{"formula": "Mg₂HfPt₃", "sg": "P3̄m1", "xc": "DFT-PBEsol", "remark": "without LO-TO splitting", "highest optical phonon frequency at Γ [1/cm]": 291}
{"formula": "HfSn2S4Se2", "sg": "C2/m", "xc": "rVV10", "remark": "doubtful: the gap is so narrow that the bands may be inverted", "conduction-band effective mass [mₑ]": 0.88}
{"formula": "Na₂HOBr", "sg": "P2₁/m", "xc": "HLE16", "calculated VBM–CBM gap [eV]": 5.83}
{"formula": "TiSn₃S₇Te", "sg": "P3m1", "case": "chlorine replacing sulfur (site 2 of 7), 1 in 21", "xc": "PET-OMAD-S (machine-learned potential)", "remark": "doubtful: it includes the strain energy of another functional's geometry", "ΔE_sub [eV]": -0.33}
{"formula": "TiNb₂Ge₂", "sg": "P4/mbm", "xc": "PET-MAD-S 1.6 (machine-learned potential)", "C44 [GPa]": 103.3, "νH": 0.243, "polycrystalline longitudinal elastic wave velocity vl [km s⁻¹]": 5.897, "S-wave velocity of the polycrystalline material [km s⁻¹]": 3.436, "Debye temperature from elastic wave velocities [K]": 446.2}
{"formula": "chalcopyrite CdSnAs₂", "sg": "I4̄2d", "case": "silver replacing cadmium, 1 in 8", "xc": "DFT-PBEsol", "calculated HOMO-LUMO gap [eV]": 0.000}
{"formula": "Zr₄NiCu(100) slab", "sg": "I422", "case": "9.8 Å film", "xc": "DFT-PBEsol", "remark": "doubtful: the average over energy may be far from the value at the Fermi level itself, and can even change the other way", "electronic density of states near the Fermi level (within about 0.2 eV) [states/eV per atom]": 1.121}
{"formula": "ZrTi₂Ru₃(110) slab", "sg": "P4/mmm", "case": "8.8 Å film", "xc": "DFT-PBEsol", "electronic density of states near the Fermi level (within about 0.2 eV) [states/eV per atom]": 0.769}
{"formula": "PdCoO₂ delafossite", "case": "copper replacing palladium, 1 in 7", "xc": "DFT (r2SCAN)", "cell length a [Å]": 2.823, "lattice parameter c [Å]": 17.67, "mean dopant-site bond length (CN = 2) [Å]": 1.919, "relative variation of the volume per atom [%]": -0.668}
{"formula": "thortveitite-type In₂Ge₂O₇", "case": "cobalt replacing indium, 1 in 6", "xc": "DFT (r2SCAN)", "remark": "doubtful: the cell isn't fully relaxed", "ΔE_sub [eV]": 2.46}
{"formula": "HfGeO4", "sg": "P4/nbm", "xc": "DSH", "calculated widest DOS gap near the Fermi level EF [eV]": 7.145, "calculated HOMO-LUMO gap [eV]": 7.145}
{"formula": "CoNi₃Cu₂(0001) slab", "sg": "P3̄m1", "case": "6.1 Å film", "xc": "HSE12s", "remark": "doubtful", "vacuum work function [eV]": 4.47}
{"formula": "VCo₃Ni₄(100) slab", "sg": "I4/mmm", "case": "8.6 Å film", "xc": "DFT (r2SCAN)", "remark": "doubtful", "total magnetic moment per atom [Bohr magnetons per atom]": 0.79}
{"formula": "Co4Pt3Pd", "sg": "P4/mmm", "case": "Ga substituting for Co (next to 4 Co, 4 Pd and 4 Pt), 12.5% Ga", "xc": "v2-sregTM", "electronic density of states near the Fermi level (within about 0.4 eV) [states/eV per atom]": 0.832, "electron spin polarization in an energy window around EF [%]": -55.35, "net spin magnetization integrated over the cell [Bohr magnetons]": 15.45, "maximum local spin moment [Bohr magnetons]": 1.982}
{"formula": "CaBi", "case": "(10-10) film, about 13 Å thick, with Mg for the outermost Ca", "xc": "DFT (r2SCAN)", "electronic density of states near the Fermi level (within about 0.2 eV) [states/eV per atom]": 0.389}
{"formula": "Ni₄Cu₃Zn", "sg": "I4/mmm", "xc": "PET-OMat-S (machine-learned potential)", "C44 [GPa]": 123.4, "νH": 0.372, "polycrystalline longitudinal elastic wave velocity vl [km s⁻¹]": 5.075, "S-wave velocity of the polycrystalline material [km s⁻¹]": 2.293, "Debye temperature from elastic wave velocities [K]": 341.8}
{"formula": "In₂Al₂P₃As", "sg": "Cm", "xc": "DFT (r2SCAN)", "cell length a [Å]": 13.50, "cell length b [Å]": 4.051, "lattice parameter c [Å]": 7.018}
{"formula": "Sc₄RhGa₃", "case": "(110) film, about 9 Å thick, with Sn for the outermost Ga", "xc": "DFT-PBEsol", "electronic density of states near the Fermi level (within about 0.2 eV) [states/eV per atom]": 0.861}
{"formula": "Mg2Si", "sg": "Fm-3m", "case": "(111) surface, 14.6 Å film", "xc": "HSE06@PBE", "calculated VBM–CBM gap [eV]": 0.89, "experiment": "bulk Mg2Si (anti-fluorite, Fm-3m): band gap = 0.78 eV"}
{"formula": "VO₂(100) slab", "sg": "P1̄", "case": "4.6 Å film", "xc": "DFT (r2SCAN)", "maximum local spin moment [Bohr magnetons]": 0.780}
{"formula": "BaMg₂AgZn(100) slab", "sg": "I4mm", "case": "4.6 Å film", "xc": "optB86b-vdW", "remark": "doubtful", "electronic density of states near the Fermi level (within about 0.2 eV) [states/eV per atom]": 0.644}
{"formula": "Cs₂NaFeCl₆ double perovskite(110) slab", "case": "10.9 Å film", "xc": "DFT-PBEsol", "surface energy [J/m^2]": 0.21}
{"formula": "MoPt₃", "sg": "P4/mmm", "case": "neutral platinum monovacancy (next to 12 Pt), 36-atom cell", "xc": "r2SCAN+SOC", "electronic density of states near the Fermi level (within about 0.4 eV) [states/eV per atom]": 0.840}
{"formula": "Mn₃Cr₅Fe₃Si₅", "sg": "R3m", "xc": "DFT (LDA)", "remark": "doubtful: it includes the strain energy of another functional's geometry", "formation enthalpy [eV/atom]": -0.28}